Calculated properties

[r2SCAN+rVV10] Ba₂MgCu₂ [R-3m, #166]: cell volume per atom = 33.7 Å3/atom
[r2SCAN + SOC] Mg₃CrHf₂N₆ [C2/m, #12]: magnetocrystalline anisotropy energy per unit volume = 0.22 MJ/m³, magnetic anisotropy energy (MAE) = 0.17 meV per magnetic atom
[r2SCAN + SOC] MnRh₁₄Cu [P4/mmm, #123]: magnetocrystalline anisotropy energy per unit volume = -0.69 MJ/m³, magnetic anisotropy energy (MAE) = -0.94 meV per magnetic atom
[r²SCAN] FePt₂Au [R-3m, #166], 197Au Mössbauer effect: quadrupolar splitting for Au = 0.50 mm/s, electric field gradient V_zz at Au = 4.71 ×10²¹ V/m², Au quadrupolar asymmetry parameter η_Q = 0.00
[r2SCAN with HSE06's shift] amorphous As15In9Se76: calculated Tauc gap energy E_T = 1.442 eV
[r²SCAN] amorphous Al₀.₇Nb₀.₃O₁.₈/gallium nitride (remark: a learned potential made the glass): gate dielectric density = 3.362 g/cm^3, relative permittivity of the insulating film at optical frequencies = 3.110
[r²SCAN] MoNiPt [Imm2, #44]: electric field gradient V_zz at Mo = 1.17 ×10²¹ V/m², Mo quadrupolar asymmetry parameter η_Q = 0.17, Mo quadrupolar coupling magnitude = 0.624 MHz, highest pure quadrupole resonance frequency of molybdenum = 0.186 MHz
[r2SCAN with HSE06 band edges] orthorhombic Bi₂SiO₅ [Cmc2₁, #36], O self-interstitial (Oᵢ) (remark: further charges may be stable): (3+/2+) thermodynamic transition level above the valence band edge = 0.52 eV, (0/2-) thermodynamic transition level above the valence band edge = 1.67 eV, (0/2-) thermodynamic transition level below the conduction band edge = 2.35 eV
[r2SCAN+rVV10] Lu(OH)2Cl [Pnma], at 300 K: mode-heat-capacity-weighted average anharmonic linewidth as a percentage of frequency = 1.7
[HSE06 + SOC] YSe₂ [P2₁/c, #14], electrons in the conduction band: highest power factor normalised by the relaxation time at 900 K = 28 ×10¹⁰ W/(m K² s)
[r²SCAN] Ti₄Cr₂Ge₅ [Ibam, #72], neutral Cr vacancy (V_Cr), Cr-rich: formation energy = 0.79 eV
[r2SCAN with HSE06 band edges] trigonal LiNbO₃, O vacancy (V_O) (remark: further charges may be stable): (2+/1+) thermodynamic transition level below the conduction band edge = 0.83 eV
[r²SCAN] Ni₂IrTe₄ [C2/m, #12]: electric field gradient V_zz at Ir = -4.51 ×10²¹ V/m², Ir quadrupolar asymmetry parameter η_Q = 0.25
[r²SCAN] ordered Ba₀.₅Ca₀.₅PtSn [P-3m1, #164]: electric field gradient V_zz at Pt = 20.3 ×10²¹ V/m², Pt quadrupolar asymmetry parameter η_Q = 0.00
[r2SCAN+rVV10] α-MoGe₂(101) grown on tetragonal niobium arsenide (001) (remark: the work of separation and contact potential missed their lab checks): work of interfacial separation = 2.50 J/m^2, Φ(MoGe₂) − Φ(NbAs) = 0.23 eV
[r²SCAN] Ag₂CdSiSeS₃ [Cm, #8], neutral Cd vacancy (V_Cd), Cd-rich: unrelaxed defect formation energy = 3.19 eV